Calculated properties

As1 Ba3 S1 (space group #11) was studied in r2SCAN+rVV10, where its transport spin polarisation equals 5 %.
Within r2SCAN, Ce1 Eu2 Si4 (space group #71) is found to have a transport spin polarisation of 35 %.